Relaxed structures from a DFT study of the aqueous cleavage of the Mo-N bond of MoO2(OH)-NHMoO2OH (a cluster model of the oxidised surface of a nitride of Mo) by OH⁻; 3 further explicit waters, hydrolysis

They can include metastable forms and fragments. Learned potentials proposed many of the starting structures.

The reactants' complex (10 H, 2 Mo, 1 N and 10 O atoms, charge -1, singlet), relaxed in B3LYP-D4 in a continuum of water:
23
pbc="F F F"
O 1.053 2.056 -0.886
Mo 1.923 0.547 -0.926
O 3.45 0.744 -1.707
O 2.162 -0.025 0.721
N 0.877 -0.782 -1.928
Mo -1.016 -1.269 -1.758
O -1.36 -1.612 -0.057
O -2.008 0.069 -2.272
O -1.319 -2.653 -2.737
O 0.527 0.769 2.709
O -1.682 0.463 1.461
O -1.65 2.138 -0.45
O 0.9 -2.475 1.42
H -1.701 1.202 0.728
H 1.422 -1.368 -2.572
H 0.693 1.702 2.914
H 1.193 0.525 2.013
H -0.808 0.599 1.993
H -1.576 -0.401 0.931
H -0.676 2.233 -0.584
H -1.91 1.518 -1.171
H 1.438 -1.682 1.22
H 0.069 -2.298 0.936

The products' complex (10 H, 2 Mo, 1 N and 10 O atoms, charge -1, singlet), relaxed in B3LYP-D4 in a continuum of water:
23
pbc="F F F"
O -3.224 -1.036 1.993
Mo -1.588 -0.898 1.481
O -1.335 -1.753 -0.002
O -0.512 -1.462 2.71
N -1.137 1.133 1.126
Mo 1.464 0.925 -1.756
O 1.475 1.133 -0.014
O 2.544 2.057 -2.498
O 2.031 -0.809 -2.207
O -0.156 1.199 -2.347
O 1.281 -2.654 -0.485
O -2.529 1.915 -1.236
O 2.148 -1.066 1.63
H -2.666 2.864 -1.376
H -0.149 1.213 0.797
H 1.737 -1.563 -1.599
H 1.686 -2.216 0.302
H 0.326 -2.455 -0.377
H -1.25 1.714 1.964
H -1.698 1.7 -1.727
H -1.742 1.519 0.366
H 1.962 -0.257 1.106
H 1.332 -1.203 2.15

The products' complex (10 H, 2 Mo, 1 N and 10 O atoms, charge -1, singlet), relaxed in B3LYP-D4 in a continuum of water:
23
pbc="F F F"
O -3.037 -1.255 -0.22
Mo -1.5 -0.953 -0.958
O -1.758 -1.199 -2.649
O -0.456 -2.274 -0.441
N -2.11 1.249 -1.186
Mo 2.514 -1.104 1.216
O 3.987 -1.38 2.079
O 2.831 -0.82 -0.474
O 1.397 -2.609 1.367
O 1.669 0.303 1.858
O 1.089 2.365 0.106
O 0.407 0.224 -1.367
O -1.009 0.062 1.144
H 0.56 1.081 -0.883
H -2.022 1.759 -0.303
H 0.631 -2.568 0.708
H 0.352 2.879 0.47
H 1.36 1.76 0.836
H -3.091 1.307 -1.47
H 1.238 -0.279 -1.203
H -1.567 1.758 -1.888
H -1.423 -0.456 1.852
H -0.061 0.152 1.405

The reactants' complex (10 H, 2 Mo, 1 N and 10 O atoms, charge -1, singlet), relaxed in B3LYP-D4 in a continuum of water:
23
pbc="F F F"
O -2.185 0.544 -0.85
Mo -1.384 1.347 0.467
O -0.622 2.74 -0.254
O -2.533 1.982 1.586
N 0.58 0.766 1.216
Mo 1.995 -0.215 -0.066
O 3.68 0.109 0.128
O 1.731 -1.772 0.65
O 1.563 -0.378 -1.741
O -1.668 -0.66 1.624
O -0.821 -2.735 0.217
O -0.952 -1.506 -2.272
O 2.007 2.236 -0.627
H -0.936 -2.421 -0.713
H 0.449 0.17 2.039
H -1.396 -1.476 1.098
H -2.606 -0.784 1.836
H 0.13 -2.557 0.394
H 1.013 1.635 1.549
H -0.03 -1.175 -2.203
H -1.474 -0.769 -1.884
H 1.081 2.572 -0.677
H 2.376 2.346 -1.517
